## aminated (001) facet of monoclinic HfO2 with bridge sites occupied by NH2 at 3.8 groups/nm² and OH at 3.8 groups/nm², reaction O-H* + HfCl4 → O-HfCl3* + HCl at a full inhibitor layer of aniline (bound by aniline + NH2* → C6H6N* + NH3; 3.8 per nm²), less one molecule per cell,, 1.06 nm² cell, gas at 10 Pa
transition-state theory on r2SCAN+rVV10 results
remark: not checked against measurements; from a constrained structure, not a true saddle; the products lie above the transition state; the slab has a lower form; with estimated vibrations
log10 of the net rate per site in s⁻¹ at 150 °C, ignoring competing reactions: 0.6
log10 of the net rate per site in s⁻¹ at 250 °C, ignoring competing reactions: 3.0
log10 of the net rate per site in s⁻¹ at 350 °C, ignoring competing reactions: 4.0

## O-precovered W(110) (θ = 0.5 ML, threefold hollows, 2×1 structure), HfCl4 adsorbed on a full inhibitor layer of (dimethylamino)trimethylsilane (bound by SiMe3(NMe2) → SiC3H9* + C2H6N*; 1.2 per nm²), less one molecule per cell,, 1.70 nm² cell
transition-state theory on optB88-vdW//r2SCAN+rVV10 results
remark: not checked against measurements; with estimated vibrations
molecular desorption activation energy from the local Arrhenius slope at 250 °C: 1.82 eV
log10 of the molecular desorption rate constant in s⁻¹ at 150 °C: -4.5
log10 of the molecular desorption rate constant in s⁻¹ at 250 °C: -0.3
log10 of the molecular desorption rate constant in s⁻¹ at 350 °C: 2.5